DFT results

| Crystal | Theory | Remark | Theoretical insulator gap [eV] |
|---|---|---|---|
| film of Zn0.9Sc0.1O1.05 on 4H-SiC | dielectric-dependent PBE0 | a learned potential made the glass | 3.153 |
| amorphous Sc0.8Si0.2O1.6 on 4H-SiC | dielectric-dependent PBE0 | a learned potential made the glass | 6.487 |
| film of Er2Si2O7 on 4H-SiC | dielectric-dependent PBE0 | a learned potential made the glass; 4f levels left out | 7.301 |
| amorphous Ti0.9Sc0.1O1.95 on GaAs | dielectric-dependent PBE0 | a learned potential made the glass; this method failed its lab check | 4.767 |
| film of Si0.6Ge0.4O2 on MoS2 monolayer | dielectric-dependent PBE0 | a learned potential made the glass; this method failed its lab check | 8.542 |
| film of Ti0.9Ta0.1O2.05 on MoSe2 monolayer | dielectric-dependent PBE0 | a learned potential made the glass; this method failed its lab check | 4.654 |
| amorphous Zn0.7Sc0.3O1.15 on 4H-SiC | dielectric-dependent PBE0 | a learned potential made the glass | 3.997 |
| film of B0.9Ga0.1O1.5 on GaN | dielectric-dependent PBE0 | a learned potential made the glass | 9.457 |
| amorphous Sc0.6Zr0.4O1.46N0.16 on GaN | dielectric-dependent PBE0 | a learned potential made the glass | 4.758 |
| film of B0.5Hf0.5O1.07N0.46 on GaN | dielectric-dependent PBE0 | a learned potential made the glass | 5.347 |
| film of Sn0.9Ti0.1O2 on Si | dielectric-dependent PBE0 | a learned potential made the glass; this method failed its lab check | 3.420 |
| film of Hf0.9Zr0.1O2 on GaN | dielectric-dependent PBE0 | a learned potential made the glass | 6.125 |
| film of Ca0.6Sc0.4O1.2 on GaN | dielectric-dependent PBE0 | a learned potential made the glass | 5.518 |
| amorphous Al1O0.6N0.6 on monolayer WSe2 | dielectric-dependent PBE0 | a learned potential made the glass; this method failed its lab check | 4.697 |
| film of Al0.8Y0.2O1.5 on GaSb | dielectric-dependent PBE0 | a learned potential made the glass; this method failed its lab check | 6.892 |
| amorphous B0.6Ta0.4O1.9 on 4H-SiC | dielectric-dependent PBE0 | a learned potential made the glass | 6.771 |